First-principles data

compound & symmetry & system & method & remark & result \\
\hline
zircon (ZrSiO$_4$) & - & N-N pair ($\mathrm{N_{O}}$–$\mathrm{N_{O}}$), charge -1, spin 1/2, about C1 symmetry, nucleus: Zr with 7 O at 2.13 to 2.30 Å and 1 N at 2.16 Å, 2.16 Å from the atom with the most spin & hybrid DFT (HSE06) & this charge is never the stable one & Voronoi spin population of the atom 0.001 electrons; local s-channel spin population (PAW-sphere projection) -0.002 electrons; atomic d spin population ρ$_d$ (PAW sphere) -0.002 electrons \\
(Bi, Sc) co-substituted perovskite SrTiO$_3$ (4 Bi on Sr sites and 4 Sc on Ti sites per 8 formula units) & - & a single unstressed quasirandom cell of Cc symmetry, pseudocubic lattice parameters a ≤ b ≤ c & r2SCAN+rVV10 & not checked against measurements; omits the quantum motion that keeps real SrTiO3 non-polar; includes local shifts around the defects & average polar displacement of Ti along a 0.019 angstrom; polar displacement parallel to b averaged over titanium sites 0.154 angstrom; average polar displacement of Ti along c 0.154 angstrom \\
ZrHfO$_4$ & Pc & F-N pair ($\mathrm{F_{O}}$–$\mathrm{N_{O}}$), polar orthorhombic phase, Hf and Zr in alternate (001) planes, charge -1, spin 1/2, on the O site with 1 Hf and 2 Zr at a mean 2.11 Å and the O site with 2 Hf and 2 Zr at a mean 2.19 Å, about C1 symmetry, nucleus: Hf with 7 O at 2.05 to 2.26 Å, 3.24 Å from the atom with the most spin & PBEsol on HSE06 geometries & hardly checked against measurements for such a metal; the isotropic part lacks core polarization & isotropic hyperfine coupling constant of ¹⁷⁷Hf -3.48 MHz; dipolar ¹⁷⁷Hf hyperfine coupling constant T (A∥ = a$_{iso}$ + 2T) 3.12 MHz \\
the second intermediate in the aqueous cleavage of the Si-N bond of SiF3-NHSi(CH3)3 (a cluster model of SiCN) by F⁻ & - & 3 further explicit waters, etchant at 1 mol/L, associative path; at this point: adduct & B3LYP-D4/C-PCM & - & internuclear distance of the scissile Si–N bond to the leaving group 1.796 angstrom; new Si–O bond length 2.028 angstrom; angle between the newly formed bond and the leaving-group bond 89 ° \\
HF$_2$⁻-mediated Ge–O bond scission in the GeO model cluster Ge(OH)-OGeOH in water & - & 3 additional explicit H₂O, etchant at 1 mol L⁻¹, associative reaction path & PBE0-D3(BJ)/SMD//B3LYP-D4 & this method missed its lab check & overall free-energy barrier ΔG‡ (25 °C, largest climb from the reactants or any earlier minimum, even an off-pathway one) 54.4 kJ mol⁻¹; base-10 logarithm of the per-bond Eyring rate in s⁻¹ at 25 °C and an etchant concentration of 1 mol L⁻¹ 3.3 \\
Ru & P63/mmc & Sb migration by the vacancy mechanism, on Ru's site, paired with a vacancy of Ru & optB86b-vdW on r2SCAN geometries & the same calculation in r2SCAN missed its lab check on differences between solutes & diffusion activation energy at the equilibrium vacancy concentration 4.73 eV; activation energy of diffusion at a fixed vacancy concentration 1.80 eV \\
sphalerite-structure GaN:(Mg,W) with 25 at.% Mg and 8.33 at.% W relative to all cations & - & unstressed, disorder represented by a single Ga$_{32}$Mg$_{12}$W$_4$N$_{48}$ quasirandom cell & r2SCAN+rVV10 & not checked against measurements & total energy difference with respect to the wurtzite phase -22.0 meV per formula unit \\
rutile TiO$_2$ & - & Ir replacing Ti, N↑ − N↓ equivalent to 2 μB at q = +1 and 1 μB at q = 0 & HISS & depends on the cell's size; the host also self-traps holes; such values missed their lab check & vertical PL energy, valence band hole captured by the defect at q = 0 1.06 eV; optical ionization energy (vertical) for hole detrapping from charge +1 2.66 eV \\
Pd$_2$Si & P-62m & Fe$_2$P-type crystal, [0001] shear loading on (11-20), cell otherwise free to relax & DFT (r2SCAN) & - & ε$_⊥$ (normal to the slip plane) at shear strain γ = 1.4% 0.0 %; ε$_⊥$ (normal to the slip plane) at shear strain γ = 3.5% 0.2 %; ε$_⊥$ (normal to the slip plane) at shear strain γ = 7% 0.8 %; ε$_⊥$ (normal to the slip plane) at shear strain γ = 8.8% 1.8 %; ε$_⊥$ (normal to the slip plane) at shear strain γ = 10.5% 2.9 %; ε$_⊥$ (normal to the slip plane) at shear strain γ = 12.2% 3.9 % \\
NiSi$_2$ & Fm-3m & Ti interstitial & DFT-PBEsol & not checked against measurements; the real crystal may never be dilute in its defects & formation energy relative to the most stable Ti site in the extreme Si-rich limit, where a native defect has zero formation energy 0.15 eV \\
clean (11-20) surface of the 4H polytype of SiC & - & C atom (in C5H7O2; bonded to 3 H and C; one of 2 alike) of reacted acetylacetone (enol) (split into C5H7O2 (on C and Si) and H (on C)), adsorption density 0.93 nm⁻² & PBEsol ΔSCF on r2SCAN+rVV10 geometries & not checked against measurements; other products may be lower & carbon 1s core-level shift relative to C bonded to 3 H and C in acetylacetone vapour, averaged over 2 such atoms -1.09 eV \\
Al$_2$SbAs & P-4m2 & Sc replacing Al, ordered phase of the alloy & r2SCAN+rVV10 & - & shortest Sc–As bond length, q = 0 2.63 angstrom; magnitude of the Sc displacement from its lattice site for defect charge 0 0.17 angstrom \\
bixbyite In$_2$O$_3$ & Ia-3 & Sn-Zn pair ($\mathrm{Sn_{In}}$–$\mathrm{Zn_{In}}$), charge +1, spin 1/2, on the In site with 6 O at a mean 2.19 Å and the In site with 6 O at a mean 2.19 Å, about C1 symmetry, nucleus: O with 3 In at 2.17 to 2.27 Å, with the most spin & hybrid DFT (HSE06) & a lower, rearranged state exists & smallest-magnitude principal value of the ¹⁷O hyperfine tensor 74.3 MHz; oxygen-17 hyperfine interaction tensor eigenvalue with the middle absolute value 74.9 MHz; ¹⁷O A-tensor eigenvalue of largest magnitude -291 MHz; core-polarisation term of the isotropic ¹⁷O HFCC 106 MHz \\
Ge(111), with one H on each top Ge atom & - & etch step (*Ge)GeF3 + HF(g) + H2O(g) → *GeH + GeF4(g) + H2O(g) (HF breaking the last Ge-Ge back bond, with H2O as the proton's relay; once the site has reacted with 2 HF), 1.25 nm² cell & r2SCAN+rVV10 & not checked against measurements & combined adsorption energy E$_{ads}$ of both molecules in the pre-reaction complex (negative if favourable) -1.03 eV; reaction energy from separated reactants to separated products at the most favorable site found 0.21 eV \\
C & Fd-3m & Li on C's site, net spin 1 μB at charge -2 and 0 μB at charge -3 & hybrid DFT (HSE06) & an unsure charge correction & (-2/-3) triple acceptor level above the valence band 4.31 eV; (-2/-3) triple acceptor level below the conduction band 0.99 eV \\
H-covered Si(111) with one adatom bound to each topmost Si & - & etch step (*Si)3Si• + C2F6(g) → (*Si)3SiF + CF3(CF2)(g) (the dangling bond taking F from C2F6), cell area 1.15 nm² & HSE06-D3(BJ)//r2SCAN+rVV10 & its k-points omit Γ, so the gap may be too wide & E$_{LUMO}$ of the reacted slab (E$_{vac}$ = 0, any gas product removed) -3.66 eV \\
bcc Nb & - & vacancy-mediated vanadium diffusion on the Nb sublattice, path: the lowest for long-range travel & RPBE & an unconfirmed saddle; the same calculation in PBEsol missed its lab check & lowest principal value of the elastic dipole difference, saddle point minus orientation-averaged ground state (positive = expansive) -2.4 eV; intermediate principal component of the activation elastic dipole, saddle point minus orientation-averaged ground state (positive if it expands the crystal) 4.2 eV; largest principal value of the saddle-point elastic dipole tensor relative to the orientationally averaged ground-state dipole tensor (positive for lattice expansion) 4.2 eV \\
amorphous mixed oxide of indium, gallium and zinc in the atomic proportions 2:3:1 & - & In atom (bonded to 6 O at 2.09 to 2.30 Å), defect-free, melt-quenched sample 6 & LAK on r2SCAN geometries & such values missed their lab check, which had only other elements; a learned potential made the glass & indium-115 quadrupolar coupling C_Q 119 MHz \\
reaction CoH(PF3)4(g) + (CH3)3CNH2(g) → Co(s) + 4 PF3(g) + 1/4 C2H4(g) + HCN(g) + 5/2 CH4(g) & - & - & ωB97M(2) with measured sublimation enthalpies & the same calculation in ωB97M-V missed its lab check & ΔH$_{rxn}$(298 K) 4.93 eV \\
Hf-substituted InAs (F-43m, 3.12% Hf occupancy on the In site, 5.6×10²⁰ cm⁻³) & - & neutral dopants in a periodic supercell, lattice constants fixed at the undoped r2SCAN+rVV10 values, without SOC & DFT (r2SCAN) & not checked against measurements; the sampled k-points may miss some valleys; dopant states pin the Fermi level, so the carrier count is an estimate & Fermi level relative to the conduction band minimum 1.139 eV \\
AlRu & Pm-3m & Cu_Ru + C_i defect complex, CsCl prototype, 108 atoms in the defect-free supercell & DFT (r2SCAN) & - & Cu–C interatomic distance (most energetically favourable geometry identified) 4.70 angstrom \\
chlorine abstraction by AlCl2* from ZrCpCl3*, yielding ZrCpCl2* + AlCl3*, on the Al termination of D0_23-ZrAl3(110) & - & - & optB88-vdW//rev-vdW-DF2 & the same calculation in rev-vdW-DF2 missed its lab check; no saddle was found on the path & top of the proposed energy profile, referenced to the individually adsorbed reactants 0.07 eV \\
monoclinic HfO$_2$ & - & Al-W pair ($\mathrm{Al_{Hf}}$–$\mathrm{W_{Hf}}$), charge -2, spin 3/2, about C1 symmetry, nucleus: W with 6 O at 2.02 to 2.23 Å, part of the defect and with the most spin & PBEsol on HSE06 geometries & transition-metal guests' couplings missed their lab check; the orbital term is left out, and may be large; the isotropic part lacks core polarization & dipolar hyperfine constant T(¹⁸³W) (A∥ = A$_{iso}$ + 2T) 2.04 MHz \\
an As vacancy near the interface of pseudomorphic In0.5Al0.5As on In0.5Ga0.5As(001) & - & 9.5 Å into the In0.5Ga0.5As from interface 2, at a site bonded to 2 Ga + 2 In & hybrid DFT (HSE06) & one site in one model & net spin magnetic moment in charge state -1 0.00 μB; min. Ga-In distance across vacancy (charge state -1) 2.83 angstrom \\
Cr at the Σ5 (001) twist boundary in face-centred cubic Rh & - & Γ = 1/0.72 atoms/nm² & DFT-PBEsol & only its sign in r2SCAN was checked against measurements & Rice-Wang change in work of separation per solute atom, solute at its most stable site on either fracture surface (negative if embrittling) -0.14 eV \\
five-coordinate site of ScF$_3$(100) & - & ligand transfer F* + AlCl(CH3)2 → CH3* + AlFCl(CH3), which hands CH3 to a top Sc atom (originally bonded to 5 F; already with 1 CH3 in place of as many F), 1.62 nm² supercell & r2SCAN+rVV10 & this method missed its lab check on barriers; a higher saddle may lie on the way; a lower path may exist; other bonds change too; the product has a lower form & overall energy barrier, desorption included (largest energy rise from any state to any later state) 4.18 eV \\
cassiterite (SnO$_2$) & - & Zn-vacancy pair ($\mathrm{Zn_{Sn}}$–$\mathrm{V_{O}}$), charge +1, spin 1/2, about Cs symmetry, nucleus: O with 2 Sn at 2.15 to 2.17 Å and 1 Zn at 2.30 Å, with the most spin & r2SCAN on HSE06 geometries & in a test radical the isotropic part was over 25% off the all-electron value & isotropic ¹⁷O hyperfine constant A$_{iso}$ -96.9 MHz; ¹⁷O dipolar hyperfine coupling T (A∥ = a$_{iso}$ + 2T) -120 MHz \\
the reaction RuCl4* → RuCl3* + Cl* on Ru/Si-terminated CsCl-type RuSi(110) precovered with 14.4 Si per nm² & - & 0.97 nm² cell & r2SCAN+rVV10//rev-vdW-DF2 & this method puts whole depositions too far uphill; the surface itself rearranges; the layer rearranges into a higher form than its reference, and a lower one may exist; an adsorbed state may be short-lived; may be bound too weakly, as this method favours another spin & reaction energy E$_{rxn}$, non-interacting separate adsorbates -1.69 eV \\
beta-Ga$_2$O$_3$ & C2/m & Hf-Li pair ($\mathrm{Hf_{Ga}}$–$\mathrm{Li_{Ga}}$), charge 0, spin 1/2, on the Ga site with 6 O at a mean 2.00 Å and the Ga site with 6 O at a mean 2.00 Å, about C1 symmetry, nucleus: Hf with 6 O at 1.93 to 2.23 Å, part of the defect, 4.73 Å from the atom with the most spin & PBEsol on HSE06 geometries & - & Voronoi spin population of the atom 0.000 electrons \\
Ti$_5$Si$_3$ & P6$_3$/mcm & Cr in solid solution, rich limits from the elemental reference phases or the onset of spontaneous vacancy formation, neglecting secondary compound phases & PBEsol on r2SCAN geometries & not checked against measurements; this route is in doubt & equilibrium E$_a$ for interstitial diffusion from the ground-state site, Ti-rich 2.03 eV; equilibrium E$_a$ for interstitial diffusion from the ground-state site, Si-rich 3.37 eV \\
bare NiAl(110) & - & C atom (in a molecule with no bond to the surface; bonded to 3 H and N; C-N 1.44 Å; one of 8 alike) of intact adsorbed Ta(NMe2)5, coverage 1.08 per nm² & RPBE ΔSCF on r2SCAN+rVV10 geometries & not checked against measurements & C 1s XPS chemical shift vs. C bonded to 3 H and N in gas-phase Ta[N(CH3)2]5 (adsorbate-free surface work function added) -1.18 eV \\
AlSc & Pm-3m & vacancy-mediated Si diffusion, Al-site substitutional–vacancy pair, vacancy also on the Al site & RPBE on r2SCAN geometries & the same calculation in r2SCAN missed its lab check; the whole cell distorts, so it may depend on the cell's size; an upper bound & activation energy of diffusion at a fixed vacancy concentration 2.19 eV \\